Simulation summary

PET-OMat-S (machine-learned potential) gives Ni1 Si1 Sn2 Sr1 in I4mm a bulk modulus of 65 GPa.